At the transition-state theory on rev-vdW-DF2//r2SCAN+rVV10 level, the reaction N-[C2H6ClSi]* + Hf(NMe2)4 → N-Hf(NMe2)3* + [C2H6ClSi]NMe2 (Hf(NMe2)4 = tetrakis(dimethylamido)hafnium) at a full inhibitor layer of dichlorodimethylsilane (bound by SiMe2Cl2 + H* → SiC2H6Cl* + HCl; 2.6 per nm²) on amorphous Si3N4 with 4.3 NH2 and 4.3 NH per nm² (1.16 nm² cell, gas at 10 Pa) (remark: not checked against measurements; from a constrained structure, not a true saddle; its edge-sharing tetrahedra may be unusually reactive; one patch of a glass that a learned potential made; the final products' energy is unknown; the slab has a lower form; with estimated vibrations) shows a log10(net TOF / s⁻¹) at 150 °C, without competing reactions of -55.6, a log10(net TOF / s⁻¹) at 250 °C, without competing reactions of -46.3 and a log10(net TOF / s⁻¹) at 350 °C, without competing reactions of -39.9.

At the transition-state theory on optB88-vdW//r2SCAN+rVV10 level, the reaction O-H* + MoO2Cl2 → O-MoO2Cl* + HCl at a full inhibitor layer of ethanol (bound by EtOH + OH* → C2H5O* + H2O; 5.4 per nm²), less one molecule per cell, on a-Al2O3 slab with 7.2 surface OH per nm² (A = 1.11 nm², P = 10 Pa) (remark: not checked against measurements; one patch of a glass that a learned potential made; the slab has a lower form; with estimated vibrations) shows a log10(net TOF / s⁻¹) at 250 °C, without competing reactions of 2.7, a log10(net TOF / s⁻¹) at 400 °C, without competing reactions of 1.8 and a log10(net TOF / s⁻¹) at 550 °C, without competing reactions of 1.3.